Computed values

formula & symmetry & system & functional & remark & result \\
\hline
an O vacancy near the interface of amorphous HfO2 on amorphous Al2O3 & - & 4.1 Å into the amorphous HfO2 from interface 1, at a site bonded to 3 Hf & TASK & one site in one model; the same calculation in HSE06 missed its lab check & (+1/0) charge transition level above the a-HfO$_{2}$ VBM 3.18 eV \\
Al diffusion along the Σ13 (431)[-111] symmetric tilt grain boundary in fcc Cu & - & - & DFT (PBEsol) & the same calculation in r2SCAN missed its lab check; may depend on the cell's width & Al interstitial/interstitialcy migration energy, [-111] direction 1.56 eV; Al interstitial/interstitialcy migration energy, [2-57] direction 1.56 eV \\
the reaction Al(CH3)3* → Al(CH3)2* + CH3* on Al-terminated Al3Ti(110) precovered with 6.4 I per nm² & - & 1.4 nm² cell & RPBE//rev-vdW-DF2 & the layer has a lower arrangement that the search missed; the layer rearranges into a higher form than its reference, and a lower one may exist; the reactant is unbound in this method, so this means little & E$_{a}$ from the adsorbed reactant 1.40 eV \\
amorphous In-Ga oxide (In:Ga = 2:1) & - & In atom (bonded to 6 O; 2.85 Å from the defect) at interstitial H (charge -1; as H on metal; nearest metals Ga at 1.6 Å, In at 2.5 Å, In at 2.8 Å, In at 3.0 Å and Ga at 3.2 Å) & r2SCAN meta-GGA & such values missed their lab check, which had only other elements; a learned potential made the glass; usually not the lowest form at this charge & ¹¹⁵In C_Q 287 MHz; EFG tensor asymmetry 0.21 \\
am-HfO$_{2}$ with a surface F concentration of 6.7 at./nm² & - & C atom (bonded to 3 H and Ga, and to Hf of the surface) of intact adsorbed GaMe3, coverage = 0.84/nm2 & HSE06 ΔSCF on r2SCAN+rVV10 geometries & its lab check passed, but had no case like this; one small patch, and a learned potential made the glass; the surface is metastable, as it has a lower form & BE(C 1s) relative to E$_{vac}$ of the surface prior to adsorption (single-line experimental calibration) 289.44 eV \\
alpha-Al2O3 & R-3c & C on Al's site next to Si on Al's site, charge -1, spin 1/2, about C1 symmetry, nucleus: Si with 3 O at 1.61 to 1.63 Å and 1 C at 1.79 Å, part of the defect, 1.79 Å from the atom with the most spin & HSE06 hybrid DFT & the isotropic part lacks core polarization & ²⁹Si isotropic hyperfine coupling constant 7.61 MHz; anisotropic ²⁹Si hyperfine constant b (A∥ = a + 2b) -2.95 MHz \\
(111) CaF$_{2}$ surface & - & ligand transfer F* + HBr → Br* + HF, which hands Br to a top Ca atom (originally bonded to 7 F), lateral cell area of 1.52 nm² & HSE06-D3(BJ)//r2SCAN+rVV10 & not checked against measurements & E$_{rxn}$, isolated reactants to isolated products -0.45 eV; ΔE from separated reactants to adsorbed products, prior to desorption -0.80 eV; energy of the desorbed gaseous product relative to its adsorbed state 0.35 eV \\
the reaction SiCl2I* → SiClI* + Cl* on Sc/Si-terminated ScSi(010) (axes c < a < b) & - & - & harmonic transition-state theory on rev-vdW-DF2 & this method missed its lab check on barriers & log₁₀ of the forward rate constant k$_{f}$ (s⁻¹) at 200 °C 11.5; log₁₀ of the forward rate constant k$_{f}$ (s⁻¹) at 300 °C 11.7; log₁₀ of the forward rate constant k$_{f}$ (s⁻¹) at 400 °C 11.9; log10 k$_{b}$ (s⁻¹ per site, unit coverages) at 300 °C 3.9 \\
hydrogen interstitial defect in a-In-Si-O, In/Si = 14/1 & - & charge state q = -1, hydroxyl with r(O–In) = 2.28, 2.33, 2.36 Å and r(H···O) = 2.11 Å to the next O & r2SCAN meta-GGA & a learned potential made the glass; this method's wavenumbers just missed their lab check & harmonic O-H stretching frequency 3566 1/cm; R_O-H 0.974 Å; net charge on H by Bader partitioning 0.57 e \\
clean m-ZrO$_{2}$(-111) & - & surface O atom (bonded to 3 Zr, and to Zr of the adsorbate; 0.4 Å below the adsorbate-free surface's top heavy atom) beside intact adsorbed Zr(NMe2)4, coverage = 0.75/nm2 & r2SCAN ΔSCF on r2SCAN+rVV10 geometries & its lab check passed, but had no case like this; at best metastable, as a reacted form is lower & BE(O 1s) relative to E$_{vac}$ of the surface prior to adsorption (single-line experimental calibration) 534.96 eV; O 1s CLS relative to the substrate component -0.19 eV; O 1s core-level shift excluding final-state screening, relative to the same line of the substrate -0.11 eV; final-state relaxation term in BE(O 1s) − BE(substrate O 1s) -0.08 eV \\
clean Si(001)-2×1 at an in-plane strain of −1.5% & - & reaction Bi (adatom) + Si (top layer) → Bi (top layer) + Si (adatom) (an adatom's exchange into the top layer), 2.29 nm² slab cell & transition-state theory on RPBE//r2SCAN+rVV10 & not checked against measurements; a structure isn't fully relaxed; its electronic state is in doubt; may be too high, as neighbouring dimers tilt alike at a saddle & decadic logarithm of the kinetic constant for passing over the barrier, k in s⁻¹, at 400 °C 2.9; decadic logarithm of the kinetic constant for passing over the barrier, k in s⁻¹, at 600 °C 5.3; decadic logarithm of the kinetic constant for passing over the barrier, k in s⁻¹, at 800 °C 6.7; decadic logarithm of the kinetic constant for passing over the barrier, k in s⁻¹, at 1000 °C 7.7 \\
the reaction 3 MoO2Br2(g) + 12 SiH3Cl(g) → MoSi2(s) + 2 MoOBr3(g) + 6 SiCl2(g) + 4 SiO(g) + 18 H2(g) & - & - & ωB97M-V with measured sublimation enthalpies and rev-vdW-DF2's formation energy of the solid & this method missed its lab check & Δ$_{r}$H(298 K) 9.72 eV \\